Crystal, Space group, System, Functional, Static dielectric constant
monoclinic Sr₂Ga₂Al₂TeS₇, Cm, "ε_[100] = -1.2%, uniaxial", r²SCAN, 9.2
rhombohedral Li₇TaO₆, R3, +2.4% biaxial (0001) strain at constant perpendicular cell length, r²SCAN, 13.8
RbLiCl2, P4/nmm, +1.6% uniaxial strain along [001], PBEsol, 7.7
orthorhombic CsCa₂TaO₅, Immm, lattice fixed to that of RbCa₂TaO₅, PBEsol, 22.0
RbBiSe2, R-3m, -, PBEsol, 30.4
trigonal TlPbGaBr₆, P3, -, PBEsol, 14.7
triclinic ZnGa₂STe₂Se, P1, -, r²SCAN, 10.7
trigonal LaH₂I, P3̄m1, -, LDA, 9.3
rhombohedral NaLiSn₂Br₆, R3, -, r2SCAN+D3(BJ)-ATM, 16.5
monoclinic KNa₂SbSeS₃, Cm, -, r²SCAN, 9.2
monoclinic Ag₂Al₂S₃Te, C2, -, r²SCAN, 8.4
rhombohedral ordered Rb₂S₀.₅Se₀.₅, R3̄m, -, PBEsol, 6.2